Calculated properties

* amorphous HfO₂ sandwiched between TaN(001) electrodes with 4.8 additional O atoms/nm², Ta atom (bonded to 1 O at 2.08 Å, 5 N at 2.23 to 2.39 Å and 1 Ta at 2.75 Å; 2.9 Å from the defect's centre; in the electrode's outer plane) at H on O's site (1.9 Å into the amorphous HfO2 from the electrode's outer plane) in a stack: r²SCAN ΔSCF (remark: atoms' shifts narrowly missed their lab check; one small model of the interface; the stack has a lower, rebuilt form; includes a wider rearrangement of the stack; atoms move off their sites) ΔBE (Ta 4f, Fermi-referenced solid minus vacuum-referenced TaF₅ gas) -11.97 eV, shift in the tantalum 4f binding energy from its average in the interior of the electrode in the structure without the defect -0.11 eV